Ta$_2$Au in P4$_2$/mnm, No. 136
functional: r²SCAN
bulk modulus: 219 GPa

orthorhombic LaTiO$_3$
functional: r²SCAN+rVV10
spin polarisation of the current, negative for the minority spin: 0.00 %
root-mean-square Fermi velocity: 1.11 10⁵ m/s
lowest plasma frequency of any direction: 0.49 eV
resistivity times mean free path: 203.5 10⁻¹⁶ Ω m²
resistivity times mean free path, along the best axis: 185.1 10⁻¹⁶ Ω m²
resistivity times mean free path, along the worst axis: 226.1 10⁻¹⁶ Ω m²

Sc$_4$GeN$_3$ in P6$_3$/mmc, No. 194
functional: r²SCAN
resistivity at 300 K of a square wire 8 nm wide in r2SCAN, with any correction for spin-orbit coupling: 43.9 μΩ cm
Drude lifetime of the electrons at 300 K in r2SCAN, with any correction for spin-orbit coupling: 13.2 fs
phonon-limited resistivity at 77 K by Ziman's formula in r2SCAN, with any correction for spin-orbit coupling: 6.76 μΩ cm
plasma energy in r2SCAN: 3.37 eV
rise of the phonon-limited resistivity with temperature at 300 K in r2SCAN, with any correction for spin-orbit coupling: 0.358 % per K
ratio of the highest to the lowest resistivity by direction in r2SCAN, with any correction for spin-orbit coupling: 9.24

V$_3$Re$_2$Ge in P6$_3$/mmc, No. 194
functional: r²SCAN
net moment: 0.00 μB/atom

CuNiF6 in R-3
functional: HSE
theoretical band gap: 1.47 eV

BaHgS$_2$ in Pmc2$_1$, No. 26
functional: r²SCAN+rVV10
density: 6.01 g/cm³
energy above competing phases: -24 meV/atom
cohesive energy: 3.68 eV/atom
measured: density 5.92 g/cm³ (measured density)

Ag2PbF8 in C2/m
functional: r²SCAN+rVV10
net moment: 0.00 μB/atom

Mg$_2$Zn$_3$SeS$_4$ in I$\bar{4}$m2, No. 119
functional: r²SCAN+rVV10
density: 3.55 g/cm³
energy above competing phases: 53 meV/atom
cohesive energy: 3.55 eV/atom

Y$_9$Al$_5$S$_{21}$ in R3, No. 146
functional: r²SCAN, of the electrons alone, at long wavelengths
birefringence: 0.018
refractive index: 2.491

chalcopyrite ZnSnAs$_2$ in I$\bar{4}$2d, No. 122
functional: r²SCAN
remark: without LO-TO splitting
top optical phonon: 236 cm-1

CrTiTaO$_6$ in P$\bar{4}$2$_1$m, No. 113
functional: r²SCAN+U
remark: the magnetic order is undecided
largest atomic moment: 2.44 μB
magnetisation: 0.36 T
lead of parallel spins over the best other order: 0.0 meV per magnetic atom

CaBi$_4$O$_9$ in P2/c, No. 13
functional: r²SCAN
density-of-states mass of the electrons: 1.67 mₑ
density-of-states mass of the holes: 3.20 mₑ
electrons' least distance to the next band, among the states near their edge: 0.07 eV
electron mass in the lightest direction: 0.67 mₑ
electron mass in the heaviest direction: 5.32 mₑ
distance from the electrons' edge to the other spin's: 0.00 eV